Calculated properties

MgNiF<sub>4</sub>(100) surface (space group Cmmm), 13.2 Å slab; DFT (PBE); electron affinity (EA): 6.56 eV
ordered Hf<sub>0.5</sub>Ti<sub>0.5</sub>O<sub>2</sub>(001) surface (space group P2<sub>1</sub>/c), 10.4 Å slab; DFT-LDA; electron affinity (EA): 4.36 eV
CuPt-ordered In<sub>0.5</sub>Al<sub>0.5</sub>P(11-20) surface (space group R3m), 8.1 Å slab; optB88-vdW; electron affinity (EA): 4.20 eV
Pb<sub>3</sub>Se<sub>2</sub>Te(001) surface (space group Immm), 19.8 Å slab; HSE06@PBE; electron affinity (EA): 4.02 eV
ordered In<sub>0.5</sub>Ga<sub>0.5</sub>N(11-20) surface (space group P3m1), 10.1 Å slab; revPBE+D3(BJ); electron affinity (EA): 4.40 eV
AlAs(110) surface, 12.2 Å slab; DFT (PBE); electron affinity (EA): 4.27 eV; vs experiment: AlAs (F-43m): electron affinity = 3.5 eV (300 K)
BP (space group P-6m2), atomically thin sheet, 2 layers thick; DFT-LDA (remark: doubtful); electron affinity (EA): 4.69 eV
MgHg<sub>2</sub>STe<sub>2</sub>(11-20) surface (space group P3m1), 8.9 Å slab; DFT (PBEsol); electron affinity (EA): 4.35 eV